Calculated properties

## P42/mnm FeGa3(101) on P42/mnm TiO2(100)
r2SCAN+rVV10 with HSE06 band edges results
valence offset (film less substrate): 2.34 eV
conduction offset (film less substrate): -0.113 eV

## BaGeF₆(101̄0) deposited on Bi₁₂GeO₂₀(100)
r2SCAN+rVV10 with HSE06 band edges results
valence offset (film less substrate): -3.89 eV
conduction offset (film less substrate): 1.29 eV